Computed values

ordered Ga0.25Al0.75P (P-43m), Ru atom occupying an Al lattice site, ordered alloy
functional: r2SCAN with HSE06 band edges
remark: such peaks were too low in GaN
vertical emission energy for radiative hole capture by the 0 state: 0.96 eV

ordered GeSe0.25S0.75 (P-1), In atom occupying a Ge lattice site, atomically ordered alloy, substitution at the 2i Wyckoff site, 3 neighbouring S atoms, average site–S distance 2.44 Å
functional: r2SCAN+rVV10 with HSE06 band edges
remark: such peaks were too low in GaN; this method missed its lab check on levels
emission peak energy for radiative electron capture in charge state 0: 0.78 eV

ordered Ga0.5Al0.5Sb (P-4m2), Br atom occupying a Sb lattice site, ordered alloy
functional: r2SCAN+rVV10 with HSE06 band edges
remark: a charge may not be stable; such peaks were too low in GaN
vertical emission energy for radiative hole capture by the +1 state: 0.45 eV

ordered Mg0.125Zn0.875Se (F-43m), Mo interstitial, ordered alloy
functional: r2SCAN with HSE06 band edges
remark: a lower state may be missing; such peaks were too low in GaN
vertical emission energy for radiative hole capture by the +1 state: 1.09 eV

ordered Sc0.125Al0.875N (Cm), vanadium atom occupying an Al lattice site, ordered-alloy cell, site 2a, N coordination number 4, mean interatomic distance to these N atoms 1.91 Å
functional: r2SCAN with HSE06 band edges
remark: such peaks were too low in GaN; this method missed its lab check on levels
vertical emission energy for radiative hole capture by the 0 state: 2.03 eV

Ga3AlP4 (P-43m), interstitial Ar, an ordered alloy
functional: r2SCAN with HSE06 band edges
remark: the carriers may be the host's own; a lower state may be missing; such peaks were too low in GaN
emission peak energy for radiative electron capture in charge state +2: 0.64 eV

ordered In0.25Al0.75As (P-43m), Ti atom occupying an Al lattice site, ordered alloy
functional: r2SCAN with HSE06 band edges
remark: such peaks were too low in GaN; this method missed its lab check on levels
emission peak energy for radiative electron capture in charge state +1: 1.15 eV

Al7BN8 (Cm), Cr on B's site, an ordered alloy
functional: r2SCAN with HSE06 band edges
remark: such peaks were too low in GaN; this method missed its lab check on levels
emission peak energy for radiative electron capture in charge state +1: 1.89 eV

zircon (ZrSiO4), Ti atom occupying a Si lattice site
functional: r2SCAN with HSE06 band edges
remark: such peaks were too low in GaN; this method missed its lab check on levels
vertical emission energy for radiative hole capture by the -1 state: 4.73 eV

paratellurite (tellurium dioxide), Ag atom occupying a Te lattice site
functional: r2SCAN with HSE06 band edges
remark: such peaks were too low in GaN
vertical emission energy for radiative hole capture by the -3 state: 1.34 eV

rutile magnesium fluoride (P4_2/mnm), Pt interstitial
functional: r2SCAN with HSE06 band edges
remark: a lower state may be missing; such peaks were too low in GaN
vertical emission energy for radiative hole capture by the 0 state: 2.96 eV

InAl7N8 (Cm), Sr on In's site, an ordered alloy
functional: r2SCAN with HSE06 band edges + a polaron self-interaction correction
remark: such peaks were too low in GaN; this method missed its lab check on levels
emission peak energy for radiative electron capture in charge state 0: 2.00 eV